Simulation summary

gaseous RhCl5 / ωB97X-D3(BJ) / dipole moment 1.66 D
gaseous triplet CuH(CH3)Cp / ωB97X-D3(BJ) (remark: a species has a lower, rearranged form; a species is a high-lying triplet, not what would really form) / dipole moment 2.54 D
gaseous KC3H9OSi, the monomer of K4(OSiMe3)4, from the F-43c crystal, 2 f.u. per primitive cell / rev-vdW-DF2 / dipole moment 9.90 D / lowest harmonic frequency ω_min 37 1/cm
gaseous Sc(GeH2Br)Br2 / ωB97X-D3(BJ) / dipole moment 2.49 D
gaseous Ga(thd)3, from the crystal with space group C2/c, 4 formula units per primitive cell, hypothetical packing copied from the Sc analogue, an ordered model of a disordered crystal / rev-vdW-DF2 / dipole moment 1.43 D / ⟨Ga–O⟩ 1.971 Å
gaseous Co(tmeda)(C4H14NSi2)2 (C4H14NSi2 has SMILES C[SiH](C)[N-][SiH](C)C), from the P21/c crystal, 4 f.u. per primitive cell / rev-vdW-DF2 / dipole moment 6.09 D / ⟨Co–N⟩ 2.064 Å
gaseous Pt(CH3)2Cl2(CO) / ωB97X-D3(BJ) / dipole moment 1.73 D
gaseous Fe(C14H14O2) (C14H14O2 has SMILES c1cc2[c-](c1)COCc1ccc[c-]1COC2), from the P21/c crystal, 8 f.u. per primitive cell / rev-vdW-DF2 / dipole moment 1.94 D / ⟨Fe–C⟩ 2.020 Å
gaseous HfH3(CH3O) / ωB97X-D3(BJ) / dipole moment 2.43 D
gaseous CrO2(OH)(OtBu), name: (tert-butoxo)(hydroxo)dioxochromium / ωB97M-V without VV10//ωB97X-D3(BJ) / dipole moment 2.94 D
gaseous Al(C13H25N2)(C4H9)2 (C13H25N2 has SMILES CC(=CC(C)=NC(C)(C)C)[N-]C(C)(C)C, C4H9 has SMILES [CH2-]C(C)C), from the P21/c crystal, 4 f.u. per primitive cell / rev-vdW-DF2 / dipole moment 2.63 D / ⟨Al–N⟩ 1.961 Å / ⟨Al–C⟩ 2.016 Å
gaseous MoF5(NiPr2), name: (diisopropylamido)pentafluoromolybdenum / ωB97M-V without VV10//ωB97X-D3(BJ) / dipole moment 6.85 D
gaseous RuH(dmbd)F(CO)2, dmbd: 2,3-dimethylbutadiene / ωB97X-D3(BJ) / dipole moment 5.73 D